cubic Ge$_3$N$_4$ (I$\bar{4}$3d), (310) surface, top layer Ge, then 2 Ge and, on the other side, top layer 2 Ge, then N | DFT (r2SCAN) | mean specific surface energy 2.28 J/m^2 | filled surface-state level above E$_v$ 0.52 eV | energy of the lowest unoccupied surface state below the CBM 1.48 eV | mean surface stress (f$_{xx}$ + f$_{yy}$)/2 (tension positive) 0.1 N/m